Computed values

According to SCAN+rVV10, the KSrSb(10-10) surface (P6_3/mmc) (20.0 Å film) (remark: doubtful) has a work function of 3.66 eV.